Computed values

formula  symmetry  case  method  remark  surface energy [J/m2]
ordered Rb0.5Li0.5Cl (100)  P4/nmm, #129  4.7 Å thick  PBEsol  -  0.19
Ti4CoAl3 (010)  Cm, #8  6.0 Å thick  PBEsol  -  1.94
La2SbSe (11-20)  R-3m, #166  11.1 Å thick  HSE06  doubtful: it includes the strain energy of another functional's geometry  0.92
La3Co (100)  Pnma, #62  6.9 Å thick  SOGGA  doubtful: it includes the strain energy of another functional's geometry  1.07
VNiGa2 (110)  P4/mmm, #123  3.8 Å thick  MACE-MPA-0 (machine-learned potential)  -  1.31
Ca3VN3 (001)  Cmcm, #63  10.0 Å thick  MACE-MPA-0 (machine-learned potential)  -  0.67
Mg4CdTe5  R3m  (11-20) surface, 4.6 Å film  HSE06  -  0.27
Ba2GaSe (001)  Cmcm, #63  4.5 Å thick  PBEsol  -  0.54
LaYRuCu  F-43m  (110) surface, 7.3 Å film  HSE06  doubtful: it includes the strain energy of another functional's geometry  1.07
NiAsO4 (110)  I41md, #109  13.2 Å thick  r²SCAN+rVV10  -  1.06
barium magnesium fluoride (010)  Cmc21, #36  7.3 Å thick  HSE12  doubtful: it includes the strain energy of another functional's geometry  0.31
CrBr2  P42/mnm  (001) surface, 9.4 Å film  HSE06  doubtful: it includes the strain energy of another functional's geometry  0.56
Co2Ga2Ge  P-3m1  (10-10) surface, 10.2 Å film  r2SCAN  -  1.87
Co2Pt (001)  I41/amd, #141  21.9 Å thick  PET-OMat-S (machine-learned potential)  -  1.96
VCr (010)  Cmmm, #65  10.4 Å thick  r²SCAN+rVV10  doubtful: it includes the strain energy of another functional's geometry  3.27
YbAuSb  P63mc  (10-10) surface, 4.0 Å film  SevenNet-l3i5 (machine-learned potential)  -  0.57